* Cs2EuP4O12 (space group I-4): DFT-r2SCAN me* (∥ ab) 0.51 mₑ, me* along c 0.55 mₑ